formula & case & method & remark & total ionisation cross section σ$_{ion}$ for 50 eV electrons [Å²] & total ionisation cross section σ$_{ion}$ for 70 eV electrons [Å²] & total ionisation cross section σ$_{ion}$ for 100 eV electrons [Å²] & total ionisation cross section σ$_{ion}$ for 200 eV electrons [Å²] & total ionisation cross section σ$_{ion}$ for 500 eV electrons [Å²] & total ionisation cross section σ$_{ion}$ for 1000 eV electrons [Å²] \\
\hline
gaseous SiMe(OH)2 & name: dihydroxo(methyl)silicon & binary-encounter-Bethe (BEB) theory on G0W0 levels//ωB97X-D3(BJ) & not checked against measurements & 9.56 & 10.3 & 10.1 & 8.19 & 4.89 & 2.98 \\
gaseous Mo(CO)5(thf) & name: pentacarbonyl(tetrahydrofuran)molybdenum & binary-encounter-Bethe (BEB) theory on G0W0 levels//ωB97X-D3(BJ) & not checked against measurements & 31.2 & 33.9 & 33.8 & 27.9 & 16.9 & 10.4 \\
gaseous Cr(CO)5 & name: pentacarbonylchromium & binary-encounter-Bethe (BEB) theory on G0W0 levels//ωB97X-D3(BJ) & not checked against measurements & 16.8 & 18.8 & 19.3 & 16.7 & 10.5 & 6.56 \\
gaseous Pt(CO)3(SMe2) & name: tricarbonyl(dimethyl sulfide)platinum & binary-encounter-Bethe (BEB) theory on Hartree-Fock orbitals with an ωB97M-V threshold & not checked against measurements & 20.4 & 22.1 & 22.1 & 18.2 & 11.0 & 6.79 \\
gaseous Rh(iPr-amd)(CO)2 & name: dicarbonyl(N,N'-diisopropylacetamidinato)rhodium & binary-encounter-Bethe (BEB) theory on G0W0 levels//ωB97X-D3(BJ) & not checked against measurements & 37.4 & 39.9 & 39.2 & 31.6 & 18.8 & 11.5 \\
gaseous W(vtms)(CO)4 & name: tetracarbonyl(vinyltrimethylsilane)tungsten & binary-encounter-Bethe (BEB) theory on G0W0 levels//ωB97X-D3(BJ) & not checked against measurements & 34.6 & 36.8 & 36.0 & 28.9 & 17.2 & 10.5 \\
gaseous SiMe2(NiPr2) & name: (diisopropylamido)dimethylsilicon & binary-encounter-Bethe (BEB) theory on G0W0 levels//ωB97X-D3(BJ) & not checked against measurements & 29.3 & 30.6 & 29.4 & 22.9 & 13.2 & 7.95 \\
gaseous Ga(NMe2)3 & name: tris(dimethylamido)gallium & binary-encounter-Bethe (BEB) theory on G0W0 levels//ωB97X-D3(BJ) & not checked against measurements & 27.6 & 29.3 & 28.6 & 22.9 & 13.7 & 8.39 \\